Simulation summary

GW (G₀W₀@PBE) gives wurtzite ZnSe (P6_3mc) a calculated band gap of 2.42 eV. In the lab, ZnSe (P63mc) shows a band gap of 2.8 eV (wurtzite).